Relaxed structures from a DFT study of interstitial Be at the B core of the 30° Shockley partial in BAs (F-43m)

They can include metastable forms and reference structures, such as a clean host or a free molecule. Learned potentials proposed many of the starting structures, and made any amorphous part.

The defect in the dipole's cell (As288B288Be), relaxed in r2SCAN:
577
Lattice="18.0959 -16.6167 0.8433 17.1672 16.6167 -0.6945 0 0 13.5337" pbc="T T T"
As 10.552 7.951 -0.265
B 12.528 8.636 -0.169
B 24.258 8.636 -0.203
As 12.544 10.72 -0.152
B 14.577 3.106 -0.053
As 14.526 5.178 -0.111
As 20.397 5.178 -0.086
B 16.482 5.866 -0.088
B 22.336 5.875 -0.129
As 16.464 7.937 -0.103
As 22.317 7.936 -0.141
B 18.419 8.625 -0.097
As 18.425 10.696 -0.076
B 14.524 11.396 -0.09
B 20.377 11.383 -0.094
As 18.509 2.413 -0.013
B 20.444 3.11 -0.037
As 14.573 13.47 -0.023
As 20.403 13.454 -0.04
B 16.548 14.169 0.003
As 16.662 -0.351 0.094
B 12.798 0.334 0.081
B 18.592 0.342 0.075
B 22.653 -2.407 0.225
As 10.906 -0.385 0.155
B 10.939 -2.47 0.259
As 24.706 -5.863 0.379
B 9.051 -5.3 0.405
As 9.053 -3.28 0.4
As 26.683 -3.045 0.404
As 7.09 -5.937 0.504
B 26.675 -5.146 0.467
B 5.176 -2.473 0.61
B 28.696 -2.429 0.692
As 5.229 -0.371 0.743
B 3.348 0.352 0.826
As 28.943 -0.391 0.881
As 34.781 -0.353 0.963
B 32.864 0.346 1.015
As 3.547 2.435 1.007
B 5.552 3.112 1.083
As 5.594 5.19 1.158
B 29.132 3.212 1.28
As 29.14 5.252 1.308
B 7.579 5.855 1.322
As 27.204 2.555 1.417
B 9.563 8.662 1.392
As 9.649 2.366 1.501
As 11.564 5.171 1.497
B 25.256 5.901 1.454
As 13.516 7.944 1.539
As 25.242 7.955 1.46
B 27.292 0.529 1.634
B 11.608 3.092 1.567
B 23.368 3.122 1.596
As 17.47 5.174 1.614
As 23.324 5.189 1.551
B 13.529 5.866 1.559
B 19.416 5.865 1.604
As 19.396 7.932 1.59
B 15.482 8.63 1.583
B 21.342 8.62 1.562
As 15.494 10.705 1.606
As 21.341 10.683 1.578
B 17.457 11.394 1.625
As 8.095 -0.562 1.75
As 25.411 -0.301 1.722
B 21.534 0.349 1.737
As 15.575 2.412 1.665
As 21.439 2.42 1.655
B 17.519 3.104 1.665
As 17.498 13.469 1.684
B 19.457 14.163 1.677
B 17.745 -13.473 1.846
As 13.747 -0.36 1.807
As 19.601 -0.349 1.769
B 9.905 0.314 1.812
B 15.677 0.342 1.775
As 15.784 -14.174 1.86
As 17.796 -11.401 1.908
B 19.759 -10.712 1.925
B 15.866 -7.94 1.947
As 15.85 -5.874 1.936
B 17.796 -5.183 1.925
As 17.751 -3.113 1.877
B 13.838 -2.432 1.889
B 19.696 -2.42 1.874
B 13.918 -10.691 1.956
As 13.921 -8.631 1.976
As 19.778 -8.636 1.951
B 21.743 -7.95 1.993
As 21.736 -5.871 1.976
B 11.945 -5.209 1.993
B 23.7 -5.174 2.037
As 11.913 -3.142 1.953
As 23.669 -3.092 1.966
B 25.629 -2.362 2.01
As 25.692 -8.662 2.141
B 10.022 -7.979 2.081
As 10.014 -5.93 2.088
B 8.07 -2.568 2.081
As 27.673 -5.853 2.209
B 6.117 -5.253 2.217
As 6.13 -3.201 2.252
B 29.658 -5.186 2.371
As 29.692 -3.1 2.426
B 6.349 0.318 2.412
B 31.718 -2.438 2.517
As 2.388 -0.36 2.5
B 0.471 0.35 2.546
As 31.912 -0.362 2.693
Be 29.903 0.348 2.705
As 6.556 2.386 2.768
As 30.057 2.52 2.95
B 28.172 5.919 3.038
B 8.578 3.029 3.095
As 8.578 5.138 3.059
As 26.22 5.255 3.138
As 10.553 7.952 3.118
B 27.47 0.47 3.215
B 26.235 3.22 3.153
B 10.554 5.854 3.152
As 22.321 7.935 3.24
B 12.527 8.638 3.215
B 24.265 8.627 3.175
As 12.543 10.723 3.232
As 12.62 2.402 3.308
As 24.339 2.444 3.297
B 14.573 3.103 3.331
B 20.452 3.107 3.343
As 14.525 5.175 3.272
As 20.403 5.176 3.295
B 16.481 5.864 3.295
B 22.344 5.872 3.252
As 16.464 7.936 3.279
B 18.42 8.625 3.285
As 18.428 10.697 3.305
B 14.521 11.398 3.301
B 20.383 11.385 3.287
As 20.418 13.458 3.338
B 24.402 0.364 3.416
As 18.515 2.413 3.367
As 14.564 13.473 3.364
B 16.541 14.169 3.394
As 18.702 -14.176 3.523
B 20.678 -13.477 3.549
As 16.68 -0.351 3.471
As 22.493 -0.339 3.461
B 12.741 0.333 3.484
B 18.612 0.342 3.451
B 14.838 -13.439 3.579
As 14.885 -11.381 3.631
As 20.732 -11.404 3.617
B 16.833 -10.696 3.611
As 16.844 -8.629 3.635
B 18.797 -7.942 3.639
As 18.783 -5.872 3.627
B 14.868 -5.189 3.628
B 20.738 -5.184 3.648
As 14.826 -3.121 3.582
As 20.693 -3.113 3.592
B 10.926 -2.458 3.646
B 16.761 -2.422 3.556
B 22.642 -2.41 3.615
As 10.81 -0.392 3.558
B 22.708 -10.724 3.68
As 11.002 -8.652 3.747
As 22.73 -8.641 3.702
B 12.944 -7.951 3.682
As 12.93 -5.889 3.673
B 24.703 -7.955 3.799
As 24.706 -5.858 3.766
B 9.027 -5.236 3.793
As 9.015 -3.17 3.791
As 26.679 -3.03 3.813
As 7.088 -5.932 3.885
B 26.678 -5.139 3.856
B 5.207 -2.477 3.989
B 28.707 -2.43 4.15
As 5.346 -0.39 4.099
B 3.42 0.342 4.18
As 34.762 -0.353 4.379
B 32.846 0.347 4.417
As 3.561 2.429 4.381
B 5.559 3.106 4.455
As 5.599 5.188 4.536
As 28.945 -0.391 4.564
B 27.112 0.541 4.733
B 29.135 3.231 4.677
As 29.137 5.265 4.719
B 7.582 5.853 4.703
As 27.206 2.576 4.841
B 9.564 8.661 4.776
As 9.623 2.356 4.89
As 11.559 5.165 4.881
As 23.318 5.193 4.94
B 13.527 5.861 4.942
B 25.25 5.908 4.858
As 13.517 7.94 4.921
As 25.239 7.959 4.852
B 21.341 8.618 4.943
As 15.578 2.412 5.044
As 21.43 2.42 5.046
B 11.595 3.082 4.951
B 17.521 3.104 5.045
B 23.356 3.126 4.988
As 17.471 5.174 4.995
B 19.417 5.864 4.985
As 19.395 7.931 4.972
B 15.484 8.625 4.966
As 15.498 10.7 4.987
As 21.339 10.68 4.962
B 17.462 11.391 5.006
B 15.688 0.342 5.143
B 21.515 0.349 5.144
As 17.506 13.465 5.062
B 19.467 14.161 5.054
As 15.784 -14.172 5.237
B 17.744 -13.472 5.232
As 13.765 -0.36 5.17
As 19.588 -0.35 5.166
As 25.376 -0.313 5.167
B 9.799 0.302 5.248
As 17.795 -11.399 5.292
B 13.918 -10.687 5.344
B 19.758 -10.71 5.31
As 19.777 -8.636 5.335
B 15.866 -7.94 5.332
As 15.849 -5.874 5.322
B 17.795 -5.183 5.31
As 11.917 -3.143 5.328
As 17.748 -3.114 5.262
B 13.841 -2.431 5.266
B 19.691 -2.421 5.261
As 13.92 -8.628 5.364
B 21.741 -7.95 5.378
As 21.734 -5.872 5.361
B 11.947 -5.21 5.371
B 23.697 -5.176 5.423
As 23.659 -3.096 5.357
B 25.62 -2.368 5.422
As 25.694 -8.663 5.524
B 10.022 -7.979 5.453
As 10.016 -5.932 5.451
B 8.044 -2.562 5.548
As 27.672 -5.855 5.597
B 6.113 -5.259 5.603
As 6.117 -3.21 5.65
B 29.662 -5.203 5.765
As 29.698 -3.124 5.846
B 31.696 -2.436 5.911
As 8.037 -0.558 5.911
As 2.426 -0.361 5.861
B 0.513 0.35 5.91
B 6.238 0.335 5.851
As 31.839 -0.342 6.104
B 29.911 0.404 6.245
As 6.531 2.398 6.162
As 30.049 2.482 6.329
As 8.574 5.139 6.444
B 28.165 5.934 6.434
B 8.568 3.034 6.482
As 26.224 5.241 6.538
B 10.553 5.851 6.536
As 10.554 7.948 6.501
B 26.235 3.181 6.576
B 22.335 5.876 6.636
As 22.317 7.937 6.623
B 12.531 8.628 6.598
B 24.257 8.637 6.557
As 12.55 10.71 6.616
As 12.629 2.403 6.686
As 24.327 2.448 6.687
B 14.578 3.105 6.712
B 20.442 3.11 6.728
As 14.528 5.175 6.654
As 20.396 5.178 6.679
B 16.483 5.864 6.677
As 16.466 7.935 6.662
B 18.421 8.623 6.668
As 18.427 10.694 6.688
B 14.527 11.394 6.678
B 20.379 11.382 6.671
As 14.578 13.47 6.742
As 20.405 13.453 6.724
B 12.8 0.334 6.846
B 18.591 0.342 6.839
B 24.418 0.376 6.829
As 18.507 2.413 6.752
B 16.554 14.166 6.77
As 18.716 -14.176 6.9
B 20.689 -13.478 6.926
B 16.755 -2.422 6.941
As 10.907 -0.385 6.92
As 16.662 -0.352 6.858
As 22.502 -0.339 6.861
B 14.841 -13.465 6.962
As 14.876 -11.394 7.016
As 20.737 -11.405 6.997
B 16.829 -10.706 6.995
As 16.841 -8.635 7.019
B 18.795 -7.946 7.023
As 18.782 -5.874 7.011
B 14.864 -5.187 7.013
B 20.736 -5.185 7.033
As 14.821 -3.119 6.967
As 20.689 -3.112 6.978
B 10.94 -2.47 7.025
B 22.638 -2.411 7.005
B 22.713 -10.727 7.062
As 10.994 -8.634 7.138
As 22.732 -8.642 7.085
B 12.94 -7.946 7.069
As 12.924 -5.885 7.059
B 24.705 -7.954 7.182
As 24.707 -5.857 7.151
B 9.051 -5.3 7.17
B 26.681 -5.135 7.243
As 9.053 -3.28 7.165
As 26.685 -3.023 7.201
As 7.09 -5.936 7.266
B 5.178 -2.473 7.374
B 28.711 -2.375 7.531
As 5.234 -0.372 7.507
B 3.355 0.352 7.591
As 34.794 -0.356 7.733
B 32.883 0.351 7.779
As 3.55 2.435 7.773
B 5.554 3.112 7.849
As 28.866 -0.288 7.914
As 5.596 5.19 7.925
B 29.117 3.196 8.068
As 29.138 5.245 8.095
B 7.581 5.854 8.088
B 25.238 5.936 8.232
As 25.232 7.977 8.23
B 9.567 8.658 8.158
As 9.649 2.365 8.267
As 27.18 2.538 8.27
B 11.609 3.091 8.333
As 11.565 5.169 8.263
As 23.313 5.203 8.322
B 13.531 5.862 8.325
As 13.52 7.937 8.305
B 15.485 8.626 8.349
B 21.341 8.622 8.327
As 21.341 10.684 8.344
As 15.574 2.413 8.431
As 21.423 2.424 8.428
B 17.518 3.105 8.431
B 23.345 3.137 8.373
As 17.469 5.174 8.38
B 19.415 5.865 8.37
As 19.395 7.932 8.356
As 15.498 10.701 8.371
B 17.462 11.39 8.39
As 17.505 13.464 8.45
B 19.463 14.161 8.443
As 8.097 -0.562 8.515
As 19.58 -0.349 8.545
B 15.676 0.342 8.541
B 21.5 0.351 8.524
As 15.804 -14.173 8.619
B 17.759 -13.473 8.61
As 17.746 -3.115 8.645
B 19.688 -2.421 8.645
As 13.747 -0.36 8.573
As 25.384 -0.295 8.551
B 9.906 0.314 8.578
As 17.801 -11.401 8.674
B 13.916 -10.694 8.727
B 19.762 -10.712 8.692
As 13.919 -8.632 8.746
As 19.778 -8.637 8.718
B 15.865 -7.942 8.715
As 15.848 -5.876 8.704
As 21.734 -5.872 8.744
B 17.793 -5.184 8.693
As 11.913 -3.14 8.72
As 23.66 -3.095 8.74
B 13.838 -2.43 8.656
B 21.742 -7.95 8.761
B 11.944 -5.206 8.761
B 23.696 -5.175 8.807
B 8.07 -2.568 8.847
B 25.614 -2.36 8.8
As 25.695 -8.663 8.908
B 10.018 -7.968 8.853
As 10.013 -5.922 8.857
B 27.163 0.578 8.932
As 27.679 -5.859 8.975
B 6.117 -5.252 8.982
As 6.13 -3.201 9.017
B 29.667 -5.2 9.135
As 29.712 -3.119 9.201
B 6.352 0.317 9.178
B 31.718 -2.443 9.283
As 2.399 -0.362 9.264
B 0.488 0.349 9.309
As 31.922 -0.356 9.446
B 30.045 0.351 9.499
As 6.557 2.386 9.535
As 30.089 2.456 9.689
As 8.579 5.137 9.825
B 28.167 5.93 9.808
B 8.578 3.028 9.862
B 26.207 3.295 9.918
As 26.205 5.3 9.908
B 10.555 5.851 9.919
As 10.555 7.947 9.884
B 24.259 8.641 9.946
As 14.525 5.175 10.04
B 22.335 5.881 10.022
As 16.465 7.935 10.046
As 22.317 7.942 10.009
B 12.531 8.629 9.978
As 12.549 10.709 9.994
As 12.62 2.403 10.075
As 18.508 2.415 10.137
As 24.324 2.461 10.06
B 14.573 3.103 10.099
B 20.441 3.112 10.113
As 20.397 5.18 10.064
B 16.482 5.864 10.062
B 18.421 8.625 10.052
As 18.429 10.696 10.073
B 14.525 11.393 10.063
B 20.384 11.385 10.055
As 14.573 13.469 10.13
As 20.419 13.458 10.106
As 16.672 -0.351 10.241
As 22.47 -0.337 10.24
B 18.599 0.344 10.224
B 24.359 0.369 10.185
B 16.548 14.165 10.157
As 18.711 -14.176 10.289
B 14.857 -13.464 10.338
B 20.684 -13.477 10.316
B 16.758 -2.422 10.325
As 10.81 -0.391 10.326
B 12.741 0.334 10.252
As 14.883 -11.395 10.396
As 20.735 -11.404 10.384
B 16.833 -10.705 10.377
B 22.71 -10.723 10.447
As 16.842 -8.635 10.401
B 12.944 -7.946 10.45
B 18.796 -7.946 10.406
As 12.93 -5.886 10.441
As 18.781 -5.875 10.394
B 14.868 -5.188 10.396
B 20.735 -5.186 10.416
As 14.825 -3.12 10.35
As 20.689 -3.114 10.361
B 10.926 -2.456 10.413
B 22.635 -2.408 10.385
As 11.002 -8.643 10.516
As 22.732 -8.64 10.469
As 24.711 -5.857 10.531
B 24.706 -7.953 10.565
B 9.025 -5.23 10.561
B 26.689 -5.141 10.618
As 9.014 -3.166 10.559
As 26.704 -3.034 10.565
As 7.085 -5.924 10.654
B 5.208 -2.478 10.757
B 27.242 0.567 10.759
B 28.746 -2.396 10.878
As 5.348 -0.391 10.867
B 3.423 0.342 10.947
As 34.775 -0.357 11.132
As 29.019 -0.319 11.111
As 3.562 2.428 11.149
B 32.864 0.346 11.174
B 5.559 3.105 11.223
As 5.599 5.187 11.303
B 29.142 3.198 11.411
As 27.222 2.519 11.483
As 29.147 5.244 11.463
B 7.582 5.852 11.469
B 9.565 8.657 11.541
As 11.558 5.165 11.649
B 25.242 5.931 11.623
As 25.235 7.974 11.623
As 9.622 2.356 11.658
B 11.595 3.083 11.719
B 23.347 3.135 11.749
As 23.314 5.201 11.706
B 13.527 5.861 11.71
As 13.516 7.94 11.689
As 19.394 7.932 11.741
B 15.484 8.625 11.732
B 21.34 8.62 11.713
As 21.337 10.681 11.732
As 25.533 -0.282 11.791
As 15.577 2.413 11.814
As 21.425 2.424 11.812
B 17.519 3.106 11.815
As 17.469 5.175 11.764
B 19.415 5.866 11.755
As 15.498 10.699 11.754
B 17.461 11.391 11.773
As 17.506 13.465 11.831
B 19.466 14.161 11.822
As 13.763 -0.359 11.939
As 19.581 -0.349 11.937
B 15.684 0.343 11.913
B 21.502 0.351 11.911
As 15.797 -14.176 12.007
B 17.753 -13.473 11.998
As 17.747 -3.114 12.03
B 13.841 -2.43 12.034
B 19.69 -2.421 12.029
B 9.798 0.302 12.016
As 17.798 -11.401 12.059
B 13.92 -10.692 12.105
B 19.76 -10.71 12.076
As 13.922 -8.631 12.128
As 19.779 -8.635 12.102
B 15.866 -7.941 12.098
B 21.744 -7.947 12.144
As 15.849 -5.875 12.088
As 21.739 -5.868 12.126
B 11.947 -5.207 12.138
B 17.794 -5.184 12.077
As 11.917 -3.141 12.096
As 23.677 -3.083 12.112
B 10.02 -7.971 12.219
As 10.015 -5.926 12.218
B 23.704 -5.169 12.185
B 25.643 -2.352 12.152
As 25.694 -8.665 12.29
B 8.043 -2.561 12.317
As 27.675 -5.862 12.357
B 6.112 -5.258 12.374
As 6.116 -3.209 12.421
B 29.664 -5.208 12.512
As 29.704 -3.136 12.572
As 2.423 -0.361 12.627
B 6.236 0.335 12.62
B 31.701 -2.442 12.67
As 8.036 -0.557 12.682
B 0.509 0.349 12.676
As 31.855 -0.349 12.836
B 29.934 0.367 12.821
As 6.53 2.398 12.93
As 30.051 2.453 13.068
As 8.573 5.14 13.212
B 28.172 5.928 13.178
B 8.567 3.034 13.25
B 26.258 3.154 13.25
As 26.237 5.223 13.268
B 10.552 5.853 13.304
As 24.346 2.447 13.423
B 24.488 0.384 13.499
As 12.629 2.404 13.455
As 22.545 -0.337 13.589
As 18.713 -14.176 13.671
B 14.836 -13.473 13.723
B 20.686 -13.479 13.695
As 14.821 -3.119 13.734
As 20.699 -3.109 13.74
B 16.756 -2.422 13.708
As 14.875 -11.399 13.779
As 20.736 -11.406 13.765
B 16.828 -10.708 13.76
B 22.711 -10.728 13.828
As 16.841 -8.636 13.785
B 12.941 -7.948 13.831
B 18.796 -7.945 13.789
As 12.925 -5.886 13.824
As 18.785 -5.873 13.776
B 14.864 -5.187 13.779
B 20.741 -5.182 13.797
As 10.996 -8.639 13.893
As 22.731 -8.644 13.851
B 24.703 -7.957 13.947
